Computed values

1. tetragonal SmMnSi in P4/nmm, no. 129: PBEsol+DMFT (remark: 4f levels left out) theoretical bandgap energy 0.00 eV
2. ZrRh6Ge4 in P-6m2, Sn substituting for Ge (6-fold site), 25% Sn: optB88-vdW electronic DOS in a window of about ±0.4 eV centered on the Fermi energy 0.480 states/eV per atom
3. Sr2CdO3 in Immm, (100) surface, 10.6 Å film: r²SCAN E<sub>surf</sub> 1.33 J/m²
4. LaScC in Pmmn, (010) surface, 18.3 Å film: PBEsol E<sub>surf</sub> 0.93 J/m²
5. trigonal SrNi<sub>2</sub>F<sub>6</sub> in P-31m, no. 162: PBEsol+DMFT long-time d-shell moment in the paramagnet (maximum over sites) 1.934 μ_B, maximum equal-time d-shell moment 1.951 μ_B
6. rhombohedral Ga<sub>3</sub>Al<sub>4</sub>P<sub>2</sub>As<sub>5</sub> in R3m, no. 160, substitutional selenium impurity at the arsenic site (SeAs) (site 1 of 5), 1-in-15 replacement: MVS theoretical widest band gap in the vicinity of the Fermi level 1.954 eV, theoretical highest occupied to lowest unoccupied eigenvalue gap 0.000 eV
7. tetragonal SrCoGa<sub>5</sub> in P4/mmm, no. 123, substitutional germanium impurity at the gallium site (GeGa) (12-fold site), 1-in-20 replacement: r2SCAN+SOC ΔE<sub>sub</sub> -0.01 eV
8. Cd5HgO6 in C2/m: r²SCAN (remark: doubtful) electronic DOS in a window of about ±0.4 eV centered on the Fermi energy 0.244 states/eV per atom
9. rhombohedral PtNi<sub>3</sub> in R-3m, no. 166: r²SCAN average volume per atom 12.2 Å³/atom
10. tetragonal YTaGe in I4/mmm, no. 139, neutral tantalum vacancy (VTa), 30-atom supercell, elemental reference states: PET-OMAD-S (machine-learned potential) formation energy E<sub>f</sub> 2.21 eV
11. CaMg5P4 in P-3m1, (11-20) surface, 8.4 Å film: HSE06 theoretical bandgap energy 1.98 eV
12. CuGa2PSeS in C2221: PBEsol m<sub>e</sub>* 0.08 mₑ
13. MgCdSSe in Cm, neutral O interstitial, 36-atom cell, from the pure elements: HSE06 formation energy E<sub>f</sub> -0.60 eV
14. monoclinic Sr<sub>2</sub>ZnPAs(1 0 0) in P2<sub>1</sub>/m, no. 11, film thickness 7.0 Å: HISS electron affinity χ 2.34 eV
15. orthorhombic Cu<sub>2</sub>SiSe<sub>3</sub> in Imm2, no. 44: HSE06 (remark: doubtful) theoretical direct band gap 0.564 eV
16. cubic CaLaCo<sub>4</sub> in F-43m, no. 216: r²SCAN electronic DOS in a window of about ±0.4 eV centered on the Fermi energy 0.994 states/eV per atom, spin polarization near E<sub>F</sub> -69.04 %, largest atomic spin magnetic moment 1.573 μ_B